First-principles data

According to ωB97M-V/C-PCM//B3LYP-D4, the aqueous-phase reaction of NH$_2$O⁻ with Si(OH)$_3$-SiH$_3$ (Si cluster model) that breaks the Si-Si bond (with 3 extra explicit water molecules and 1 M etchant, via an associative route) (remark: this method missed its lab check) has a ΔG(separated reactants → reactant complex) at 25 °C of -40.9 kJ mol⁻¹, a first transition-state free energy referenced to the reactants at infinite separation (silicon–oxygen bond formation, 25 °C) of 1.6 kJ mol⁻¹, a relative free energy ΔG of the adduct IM1 at 25 °C (separated reactants taken as zero) of -8.3 kJ mol⁻¹, a ΔG‡ of TS2 (Si–Si scission, 25 °C) measured from the separated reactants of 1.3 kJ mol⁻¹, a free energy of intermediate 2, with the bond cleaved and a new group on the centre, relative to the isolated reactants at 25 °C of -35.6 kJ mol⁻¹ and a relative Gibbs energy of the third transition state (hydrogen transfer, 25 °C, separated reactants = 0) of -31.1 kJ mol⁻¹.